DFT results

- deposition of Mo(s) from MoCl5(g) and 5/3 NH3(g), releasing 5/6 N2(g) and 5 HCl(g): rev-vdW-DF2 (remark: this method missed its lab check, putting depositions too far uphill) electronic reaction energy 2.07 eV, reaction free energy with each gas at 1 bar (200 °C) -0.35 eV, reaction free energy with each gas at 1 bar (300 °C) -0.75 eV, reaction free energy with each gas at 1 bar (400 °C) -1.16 eV
- the reaction RuF5(g) + 5/6 (CH3)2NNH2(g) → Ru(s) + 5/3 HCN(g) + 5 HF(g): optB88-vdW//rev-vdW-DF2 (remark: this method missed its lab check, putting depositions too far uphill) electronic reaction energy -1.67 eV, reaction free energy with each gas at 1 bar (200 °C) -5.17 eV, reaction free energy with each gas at 1 bar (300 °C) -5.83 eV, reaction free energy with each gas at 1 bar (400 °C) -6.50 eV
- reaction 1/2 [RhCl(PF3)2]2(g) + 1/10 Si2H6(g) → Rh(s) + 2 PF3(g) + 1/5 SiCl2(g) + 3/5 HCl(g): RPBE//rev-vdW-DF2 (remark: this method missed its lab check, putting depositions too far uphill) electronic reaction energy 0.88 eV, reaction free energy with each gas at 1 bar (200 °C) -0.93 eV, reaction free energy with each gas at 1 bar (300 °C) -1.27 eV, reaction free energy with each gas at 1 bar (400 °C) -1.61 eV